First-principles data

Cu3In2GaSe6 in C2, (001) surface, ending in CuSe over Ga, from the bulk band edges by r2SCAN meta-GGA => ionization energy 5.05 eV
Ru7B3 (ruthenium boride) in P6_3mc, No. 186, (10-10) surface, Ru termination above 2 Ru by r2SCAN meta-GGA => surface energy 2.66 J/m2
Co0.75Ni0.25Si in P2_13, No. 198, substitutionally disordered alloy by r2SCAN meta-GGA => mean nearest neighbour distances (Co–Co) 2.72 Å, mean nearest neighbour distances (Co–Ni) 2.70 Å, mean nearest neighbour distances (Co–Si) 2.35 Å, mean nearest neighbour distances (Ni–Ni) 2.68 Å, mean nearest neighbour distances (Ni–Si) 2.38 Å
GaAlS3 (gallium aluminum sulfide) in Cc, No. 9, (010) surface, GaAlS3 termination above GaAlS3 by r2SCAN meta-GGA => outer atoms move out from slab middle (Ga) -0.21 Å, outer atoms move out from slab middle (Al) -0.30 Å
defect chalcopyrite CdAl2Te4 in I-4, interstitial Al by HSE06 hybrid DFT (remark: further charges may be stable) => transition level above valence band (+3/+2) 1.46 eV, transition level below conduction band (+3/+2) 1.12 eV, transition level above valence band (+2/+1) 1.49 eV, transition level below conduction band (+2/+1) 1.09 eV, transition level above valence band (+1/0) 2.54 eV, transition level below conduction band (+1/0) 0.04 eV
Y5Ge3C in P63/mcm, neutral C vacancy, C-rich by r2SCAN meta-GGA (remark: Another defect let the crystal relax to a form that is 5 meV per atom lower, so the crystal may be unstable, though in a metal so small a gain may come from the sampling of k-points) => unrelaxed formation energy 0.34 eV
Fe3AlSi2 (iron aluminum silicide) in P4/mmm, No. 123, (103) surface, Fe3AlSi2 termination above Fe3AlSi2 by r2SCAN meta-GGA => work function 4.84 eV
CaIn2S4 in Cccm, interstitial S, in the growth that favours it most by r²SCAN with HSE06 band edges (remark: further charges may be stable) => formation energy with Fermi level in mid gap 1.25 eV
C40 chromium disilicide in P6_222, No. 180, arsenic on the silicon site (AsSi) by r²SCAN with HSE06 band edges => unpaired electrons (charge +1) 0.00, unpaired electrons (charge 0) 1
marcasite-type RuTe2 in Pnnm, I on Te's site by r²SCAN with HSE06 band edges => unpaired electrons (charge +1) 0.00, unpaired electrons (charge 0) 1, unpaired electrons (charge -1) 0.00
VCrB3 in Cmcm, (010) surface, ending in Cr over B by r2SCAN meta-GGA => work function 4.12 eV
antifluorite magnesium stannide in Fm-3m, No. 225, lithium on the magnesium site (LiMg), defect formation energy minimized over growth conditions by r²SCAN with HSE06 band edges => formation energy with Fermi level in mid gap 0.02 eV
AlPSe3S(1-11) surface in P1, No. 1, half a plane of Se termination above S, from the bulk band edges by r²SCAN+rVV10 => electron affinity 5.21 eV
intermetallic ScPtIn(10-10) surface in P-62m, No. 189, half a plane of ScPtIn termination above In by r2SCAN meta-GGA => work function 4.04 eV
tetragonal CaTiO3 in I4/mcm, (100) surface, ending in O over CaTiO, from the bulk band edges by HSE06 hybrid DFT => electron affinity 3.44 eV
BaMg2 in P63/mmc, (10-10) surface, ending in Ba2Mg over 2 Mg by r2SCAN meta-GGA => surface energy 0.48 J/m2
TbAgAs2 (terbium silver arsenide) in Pnma, No. 62, neutral silver vacancy defect (VAg), Ag-rich by r2SCAN meta-GGA => unrelaxed formation energy 0.80 eV, change of net moment without 4f moments 0.0 μB
Ba2HfTiO6 (barium hafnium titanium oxide) in P4mm, No. 99, nitrogen on the oxygen site (NO), 1b position, fractional coordinates 0.5, 0.5, 0.96 by DD-RSH-CAM (remark: further charges may be stable) => transition level above valence band (+3/+2) 1.95 eV, transition level below conduction band (+3/+2) 3.27 eV, transition level above valence band (+2/-1) 2.39 eV, transition level below conduction band (+2/-1) 2.84 eV
beta-Si3N4 in P63/m, Hf on Si's site next to Hf on Si's site by HSE06 hybrid DFT => transition level above valence band (0/-1) 4.13 eV, transition level below conduction band (0/-1) 1.64 eV, transition level above valence band (-1/-2) 4.81 eV, transition level below conduction band (-1/-2) 0.96 eV
zinc gallate in Imma, No. 74, zinc self-interstitial (Zn_i) by HSE06 hybrid DFT (remark: further charges may be stable) => transition level above valence band (+2/+1) 3.25 eV, transition level below conduction band (+2/+1) 0.11 eV, transition level above valence band (+1/0) 3.34 eV, transition level below conduction band (+1/0) 0.03 eV
intermetallic TaRu(100) surface in P4/mmm, No. 123, half a plane of Ru termination above Ta by r2SCAN meta-GGA => outer atoms move out from slab middle (Ru) -0.29 Å
barium cadmium tantalate in P-3m1, No. 164, tungsten on the tantalum site (WTa) by HSE06 hybrid DFT => transition level above valence band (+1/0) 3.74 eV, transition level below conduction band (+1/0) 1.35 eV, transition level above valence band (0/-1) 4.20 eV, transition level below conduction band (0/-1) 0.89 eV, transition level above valence band (-1/-2) 4.59 eV, transition level below conduction band (-1/-2) 0.51 eV
Mg2Co3O8 (magnesium cobalt oxide) in P-1, No. 2, (010) surface, O termination above O and Mg by r²SCAN+U => mean surface energy 1.25 J/m², filled surface states above valence top 0.41 eV, mean tensile surface stress averaged over directions 0.9 N/m
BaLaAuTeSe2 in Cmcm, No. 63, fluorine on the tellurium site (FTe) by HSE06 hybrid DFT => transition level above valence band (+1/-1) 0.97 eV, transition level below conduction band (+1/-1) 0.80 eV